Ru(0001) (clean surface), bis(cyclopentadienyl)cobalt adsorbed on a full inhibitor layer of butanethiol (bound by BuSH → C4H9S* + ½ H2; 5.7 per nm²), less one molecule per cell,, in-plane cell area 1.57 nm² by r2SCAN+rVV10 → shortest distance from the molecule's C to an inhibitor's H 2.75 Å, height of the precursor's Co above the undisturbed layer's top heavy atom 2.3 Å, net Bader charge of the adsorbed molecule 0.03 e